formula	space group	method	mean distance from In to its 8 nearest neighbours [Å]
orthorhombic Pd6Sc3InLuY	Imm2, orthorhombic	DFT-r2SCAN	2.912
orthorhombic In3AlRh2Ir2Fe4Hf4	Fmm2, orthorhombic	DFT-r2SCAN	2.746